Calculated properties

* hydroxylated monoclinic HfO₂(1̄11) slab carrying 2.3 terminal OH groups, 2.3 bridging OH groups and 2.3 H₂O molecules per square nanometer of surface, surface Hf atom (bonded to 7 O, and to F of the adsorbate; 2.4 Å below the adsorbate-free surface's top heavy atom) beside reacted F2 (split into 2 × F (on Hf)), coverage 0.76 per nm²: PBEsol ΔSCF on r2SCAN+rVV10 geometries (remark: its lab check passed, but had no case like this; its calibration, in a metal, may not carry over; other products may be lower; less sure for a transition metal in a compound) core-level Hf 4f7/2 binding energy (from the vacuum level of the adsorbate-free surface, calibrated to one measured line) 20.77 eV